DFT results

crystal, case, theory, remark, migration barrier of the pair of substitutional Co and a vacancy on Cu sites (along [-101]) [eV], migration barrier of the pair of substitutional Co and a vacancy on Cu sites (along [1-21]) [eV]
Co diffusion along the coincidence interface of Cu(111) with Ta-terminated trigonal Ta2N(0001), "coincidence-site match of 13:9 surface cells, θ = 13.9°, Ta2N strain -1.2%, -1.2%", RPBE, the same calculation in r2SCAN missed its lab check; an idealized interface, 1.12, 1.12